DFT results

BaSr3Sb4O14 in Amm2 was studied in r2SCAN (remark: doubtful: the cell and its end members may not have kept one structure), where its energy relative to the composition-weighted average of Sr2Sb2O7 and Ba2Sb2O7 in their Cmcm forms equals 5.137 meV per atom.